{"formula": "Sc2SbS", "sg": "Pnma", "xc": "r2SCAN meta-GGA", "rms group velocity of electrons at the Fermi energy [10⁵ m/s]": 3.47, "a-axis plasma frequency [eV]": 2.55, "b-axis plasma frequency [eV]": 2.55, "ω_p,c [eV]": 1.48}
{"formula": "CaPd2As (calcium palladium arsenide)", "sg": "Pnma, No. 62", "xc": "r2SCAN meta-GGA", "rms group velocity of electrons at the Fermi energy [10⁵ m/s]": 3.36, "a-axis plasma frequency [eV]": 2.32, "b-axis plasma frequency [eV]": 3.26, "ω_p,c [eV]": 1.80}
{"formula": "Hf3C2N", "sg": "P-3m1, No. 164", "xc": "r2SCAN meta-GGA", "rms group velocity of electrons at the Fermi energy [10⁵ m/s]": 9.87, "a-axis plasma frequency [eV]": 6.01, "b-axis plasma frequency [eV]": 6.01, "ω_p,c [eV]": 4.29}
{"formula": "NiAs-type PdSb", "xc": "r2SCAN meta-GGA", "rms group velocity of electrons at the Fermi energy [10⁵ m/s]": 9.57, "a-axis plasma frequency [eV]": 6.88, "b-axis plasma frequency [eV]": 6.88, "ω_p,c [eV]": 6.98}